DFT results

We ran HSE06 on the (010) B2Ba2NiO6 surface (space group No. 12) (7.9 Å thick) and found that its calculated band gap is 3.84 eV.
When a v_V^{0} center in NbO4V (space group No. 15) (cell size N_atoms = 24) is calculated with PBEsol+U, the net spin magnetization integrated over the cell is 3 μ_B and the largest local magnetic moment (spin contribution) is 1.013 μ_B.
When Ca6OSi2 (space group No. 14) is calculated with HSE06, the calculated max. energy gap near E_F is 0.782 eV and the calculated highest occupied to lowest unoccupied eigenvalue gap is 0.782 eV.
When the (101) Al4Fe5W surface (space group No. 123) (5.6 Å thick) is calculated with PET-OMat-S (machine-learned potential), the E_surf is 2.43 J m-2.
When a free-standing 2D crystal of CS2V2 (space group No. 164) (1 layer thick) is calculated with r²SCAN (remark: doubtful: it includes the strain energy of another functional's geometry), the ΔH_f is -0.88 eV/atom.
We ran PBEsol on a Zn_Ag center in Ag2CaSe2 (space group No. 164) (1 in every 12 substituted) and found that its substitutional energy is 0.57 eV.
When the (001) GeY surface (space group No. 141) (16.0 Å thick) is calculated with r²SCAN, the average distance from each atom to its closest neighbor is 2.883 Å, the distance between the top and bottom atomic planes of the slab is 13.60 Å and the shortest interatomic distance is 2.745 Å.
When Mo2NbW3 (space group No. 74) is calculated with SevenNet-l3i5 (machine-learned potential), the ΔH_f is -0.08 eV/atom.